DFT results

With DFT-r2SCAN, we obtain for the (001) surface of stishovite (SiO2) (P42/mnm) (12.1 Å film) an electron affinity χ of 3.57 eV. Experiment gives SiO2 (phase not stated) an electron affinity of 0.9 eV.

With DFT-PBE, we obtain for ordered Al0.5In0.5GaO3 (R3, no. 146) (remark: doubtful) a harmonic average of the effective mass of holes over crystal directions of 1.619 m_0.

Calculations on PtIr2PdGe2Si2 (Pm) with WC yield an electronic density of states near the Fermi level (within about 0.4 eV) of 0.182 states/eV per atom.

Calculations on the (10-10) surface of hcp Ru (P63/mmc) (9.3 Å film) with DFT-PBEsol yield an electronic density of states near the Fermi level (within about 0.2 eV) of 1.318 states/eV per atom.

With AM05, we obtain for LiPd2Sn (Fm-3m, no. 225) an electronic density of states near the Fermi level (within about 0.4 eV) of 0.405 states/eV per atom.

With MACE-MPA-0 (machine-learned potential), we obtain for the (100) facet of Cr3B4 (Immm, no. 71) (7.3 Å thick) a surface energy of 3.42 J/m2.

Calculations on ZnSnO2 (Cm) with DFT-PBE yield an electron band mass of 0.20 m_0.

With DFT-r2SCAN, we obtain for the (100) surface of Sc4InN5 (C2/m) (18.4 Å film) a surface energy of 3.44 J/m2.

Calculations on B substituting for C in V2AlC MAX phase (P63/mmc) (1 in 8) with r2SCAN+D3(BJ)-ATM yield a substitutional energy of 0.83 eV.

Calculations on Au2CuSn3 (Cmc21) with DFT-PBEsol yield a formation enthalpy of -0.08 eV per atom.

With DFT-PBE, we obtain for Li2CrO3 (C2/c) a formation enthalpy of -2.09 eV per atom.

With DFT-PBE, we obtain for the (100) facet of LuCoMnSi2 (I-4m2, no. 119) (5.8 Å thick) an average distance from each atom to its closest neighbor of 2.415 Å, a vertical distance between the film's topmost and bottommost nuclei of 4.090 Å and a shortest interatomic distance d_min of 2.210 Å.

Calculations on the (100) facet of HfZrN (Pmn21, no. 31) (4.9 Å thick) with DFT-PBE yield a workfunction of 3.44 eV.

With DFT-PBE, we obtain for a neutral N vacancy (site 3 of 4) in YSc2N3 (P2/m) (24-atom cell) an average outward movement of the atoms coordinating the defect site of 0.068 Å and a max. displacement of host atoms of 0.122 Å.

With SCAN, we obtain for Sn substituting for Al (4-fold site) in Al2CS (P3m1) (1 in 18) (remark: doubtful: it includes the strain energy of another functional's geometry) a substitutional energy of 3.95 eV.

With AM05, we obtain for the (100) facet of In2GaAs3 (Imm2, no. 44) (6.3 Å thick) an electron affinity χ of 4.40 eV.

Calculations on In2AlN3 (Cmc21, no. 36) with MACE-MPA-0 (machine-learned potential) yield an incompressibility of 132 GPa.

With PET-OMat-S (machine-learned potential), we obtain for Mn4S5O3 (Pm, no. 6) (remark: not the ground state) a Voigt–Reuss–Hill shear modulus of 21.51 GPa, a Hill-averaged Young's modulus of 55.68 GPa, a highest zone-center phonon frequency of the computed cell of 531.0 cm-1, a Voigt-Reuss-Hill Poisson ratio ν_VRH of 0.294, a vL (polycrystal) of 4.491 km/s and a S-wave velocity of the polycrystalline material of 2.424 km/s.

With PET-OMat-S (machine-learned potential), we obtain for the (110) facet of TiVSi4 (F222, no. 22) (8.1 Å thick) a surface energy of 2.33 J/m2.

With PET-MAD-S 1.6 (machine-learned potential), we obtain for NbW2Si6 (C2/m) an incompressibility of 182 GPa.

With PET-OMat-S (machine-learned potential), we obtain for the (11-20) facet of BaSnF6 (R-3, no. 148) (11.4 Å thick) a surface energy of 0.18 J/m2.

Calculations on the (001) facet of face-centered cubic Al (8.0 Å thick) with DFT (LDA) yield a workfunction of 4.41 eV. Measurements on it find a work function of 4.41 eV (fcc, (001) face).

With HSE06@PBE, we obtain for a neutral silicon-on-germanium antisite in ordered Ge0.5Si0.5O2 (I41md, no. 109) (periodic cell with 48 atoms) a calculated width of the largest electronic gap close to EF of 5.022 eV and a calculated highest occupied to lowest unoccupied eigenvalue gap of 5.022 eV.

With DFT (LDA), we obtain for a neutral missing boron atom (site 2 of 2) in ordered Ga0.5Al1.5BN3 (Cm, no. 8) (36-atom host supercell, chemical potentials taken from the elemental phases) (remark: doubtful: it includes the strain energy of another functional's geometry) a formation energy E_f of 7.30 eV.